According to HSE06 hybrid DFT, the (100) surface of PtAu3In2 in C2/m (19.0 Å film) (remark: doubtful: it includes the strain energy of another functional's geometry) has a surface energy of 0.92 J/m².

At the SG4 level, Ti2CoCuAl4 in R-3m shows a density of states within about 0.4 eV of the Fermi level of 0.834 states/eV per atom.

According to r2SCAN meta-GGA, PtPdNi2Si2 in P4mm has a lattice constant a of 3.544 Å, a lattice constant c of 6.018 Å, a density of 10.44 g/cm³, a mean distance to the nearest neighbour of 2.319 Å and a mean distance from Pd to its 13 nearest neighbours of 2.774 Å.

According to r2SCAN meta-GGA, a Sn-for-Ga substitution (next to 4 Co and 4 Fe) in FeCo3Ga4 in P4/mmm (1 in 16) (remark: doubtful) has a density of states within about 0.4 eV of the Fermi level of 0.469 states/eV per atom, a spin polarisation near the Fermi level of -17.47 %, a net spin moment of the cell of 12.34 μB and a largest spin moment on one atom of 2.642 μB.

At the HISS+SOC level, an isolated sheet of Ca2PbBr6 in C2/m (2 layers) shows an electron affinity of 3.85 eV.

According to BEEF-vdW, As substituting for Te in Ra2TeF2 in I4/mmm (1 in 5) (remark: doubtful: differences from other cells or methods may come from unequal k-meshes, smearings or other settings) has a largest spin moment on one atom of 0.286 μB.

At the r2SCAN+rVV10 level, the Pb2FeBiO6 (010) surface in C2/m (11.3 Å film) (remark: not the ground state) shows an ionization potential of 5.82 eV.

At the HSE12s+SOC level, an isolated sheet of Ge2Sb4STe7 in Pm (2 layers) shows a calculated band gap of 0.00 eV.

According to HSE06 hybrid DFT, a vanadium-for-Ir substitution (site 2 of 2) in TaIr in Pmma (8.33% V) has a density of states within about 0.4 eV of the Fermi level of 0.521 states/eV per atom.

At the r2SCAN+rVV10+SOC level, a Ba-for-La substitution in LaIr3Pt2 in P6/mmm (1 in 6) shows a density of states within about 0.4 eV of the Fermi level of 0.833 states/eV per atom.

According to DFT (PBEsol), a (110)-cut slab of Cr3Pd2 (about 8 Å thick, with Fe for the outermost Cr) (remark: doubtful) has a net magnetic moment of 0.17 μB per atom.

At the DFT (PBEsol) level, an Ag-for-Ir substitution in BaIrNiSi2 in I-4m2 (1 in 5) shows a density of states within about 0.4 eV of the Fermi level of 0.566 states/eV per atom.

According to BEEF-vdW, the Rh4Co (10-11) surface in R-3m (9.2 Å film) has a net magnetic moment of 0.46 μB per atom.

At the HSE06 hybrid DFT level, the ScAg2InO4 (10-10) surface in P-3m1 (5.6 Å film) shows a surface energy of 0.68 J/m².

At the r2SCAN+D3(BJ) level, a neutral Se antisite on the Mo site (next to 6 S) in Mo2V2S5Se3 in Pm (24-atom cell) shows a density of states within about 0.4 eV of the Fermi level of 0.442 states/eV per atom.

According to r2SCAN meta-GGA, a W-for-Ga substitution in α-silver gallium oxide (1 in 7) has a lattice constant a of 3.019 Å, a lattice constant c of 18.90 Å, a mean distance from the doped site to its 6 nearest neighbours of 2.054 Å and a change in volume per atom of 3.360 %.

According to GFN1-xTB (tight binding), B2AsP in P-4m2 has an energy of mixing from BP and BAs in the F-43m structure of 14.91 meV/atom.

At the DFT (PBEsol) level, K2CdSnS4 in I-42m shows a calculated smallest direct gap of 2.176 eV.

According to r2SCAN meta-GGA, the (100) surface of WAl in P4/nmm (13.0 Å film) has a mean distance to the nearest neighbour of 2.635 Å, a distance between the film's outermost nuclei of 11.44 Å and a shortest distance between two atoms of 2.504 Å.

At the rev-vdW-DF2 level, Li2CdSiSe4 in I-42m shows a calculated band gap of 1.69 eV.

At the DFT (PBEsol) level, a Fe-for-Sn substitution in Ruddlesden–Popper Ba3Sn2O7 (1 in 4) shows a net spin moment of the cell of 4 μB and a largest spin moment on one atom of 3.008 μB.

At the r2SCAN meta-GGA level, the BaMgIn3 (100) surface in I-4m2 (4.8 Å film) shows a work function of 3.25 eV.

At the r2SCAN meta-GGA level, a Zr-for-Y substitution (next to 12 Y) in CaY3 in P-6m2 (1 in 27) shows a substitution energy of 0.28 eV.

According to HISS, the PtAg2Cu4 (11-20) surface in R3m (6.8 Å film) (remark: doubtful: it includes the strain energy of another functional's geometry) has a surface energy of 1.28 J/m².

According to v2-sregTM, cubic vanadium nitride has a reflectance at 589 nm of 80.64 %, a refractive index at 589 nm of 0.795, an extinction coefficient at 589 nm of 3.634, a refractive index at 193 nm of 2.019 and an extinction coefficient at 193 nm of 2.359.

At the rev-vdW-DF2 level, Ba2NiP in R3m shows a density of states within about 0.2 eV of the Fermi level of 0.658 states/eV per atom and a mean Fermi velocity of 3.546 10⁵ m/s.

According to PBEsol+DMFT, a neutral Mg monovacancy in Mg2Cr3GaS8 in R-3m (28-atom cell) (remark: not the ground state) has a largest lasting moment of a d shell in the paramagnet of 3.127 μB and a largest instantaneous moment of a d shell of 3.340 μB.

At the r2SCAN+SOC level, Sc2Cu2Bi in P4/mbm shows a density of states within about 0.2 eV of the Fermi level of 0.383 states/eV per atom.

At the DFT (PBEsol) level, the Co4Zn (100) surface in I4/m (8.3 Å film) shows a calculated band gap of 0.00 eV.

At the HSE06 hybrid DFT level, a Mn-for-Cd substitution in stannite-type Cu2CdSnTe4 (1 in 4) (remark: doubtful) shows a calculated widest gap near the Fermi level of 0.616 eV.

According to HISS, a (110) film of SrMnZrN3 (about 9 Å thick (on the ordered crystal's own axes), with Ba for the outermost Sr) has a largest spin moment on one atom of 2.964 μB.

According to r2SCAN+D3(BJ), an I-for-Se substitution (next to 3 Sn) in TaSn3S4Se4 in P2/m (1 in 8) has a substitution energy of 0.21 eV.